Simulation summary

- W(cyclo-CCHCHCHCHCH)(C6H6)* → W(C6H6)* + cyclo-CCHCHCHCHCH* on W(110): rev-vdW-DF2 W-C distance in the transition state (breaking bond) 3.14 Å, magnitude of the transition state's imaginary frequency (rigid slab) 48 cm-1, net Bader charge on the adsorbate in the transition state -1.05 e, zero-point correction to the forward barrier 0.06 eV